La2ThIn (P4/mmm); DFT (r2SCAN); formation energy: -0.3 eV/atom
CaAlSn (P-6m2); DFT (r2SCAN); formation energy: -0.4 eV/atom
AuMn2H (I-4m2); DFT (r2SCAN); formation energy: -0.2 eV/atom
Ti5AuN4 (R-3m); DFT (r2SCAN); formation energy: -1.6 eV/atom
VNbNa2N4 (P4mm); DFT (r2SCAN); formation energy: -0.9 eV/atom
Au3MgLi2 (P4/mmm); DFT (r2SCAN); formation energy: -0.6 eV/atom
Zr2Ge2SbTe (P4mm); DFT (r2SCAN); formation energy: -0.8 eV/atom
FeNaO2 (Fd-3m); r2SCAN+U; formation energy: -1.8 eV/atom; vs experiment: Na2Fe2O4 (phase not stated): formation enthalpy -1330.5 kJ/mol (298 K)